DFT results

Q: What does hybrid DFT (HSE06) give for the (11-20) face of TiSiC2 [P63mc, hexagonal] (8.0 Å film)?
A: The calculated bandgap is 1.64 eV.

Q: What does DFT (PBE) give for the (001) surface of WCoB [Pnma] (6.6 Å film)?
A: The calculated bandgap is 0.00 eV.

Q: What does DFT (PBE) give for YInAlGaO6 [R3, rhombohedral]?
A: The calculated bandgap is 2.89 eV.

As measured, bulk ZnS (2H, P63mc) has a band gap of 3.91 eV (2 K, gap at Gamma).
Task: estimate the HSE06@PBE result for the (10-10) face of wurtzite zinc(II) sulfide [P63mc, hexagonal] (13.1 Å film).
Answer: calculated bandgap 3.49 eV

Task: estimate the DFT (PBEsol) result for the (100) face of Nb4CN2 [I-4m2, tetragonal] (4.4 Å film).
Answer: calculated bandgap 0.00 eV

Task: estimate the DFT (PBE) result for the (001) face of thenardite (anhydrous sodium sulfate) [Fddd, orthorhombic] (15.6 Å film).
Answer: calculated bandgap 4.75 eV

As measured, bulk MgTi2O5 (pseudobrookite, Cmcm) has a band gap of 3.4 eV.
Q: What does DFT (r2SCAN) give for the (001) face of karrooite (magnesium dititanate) [Cmcm, orthorhombic] (5.0 Å film)?
A: The calculated bandgap is 3.19 eV.

Q: What does HSE06@PBE give for a sheet of BiSbSeTe2 [R3m, rhombohedral] (2 layers)?
A: The calculated bandgap is 0.66 eV.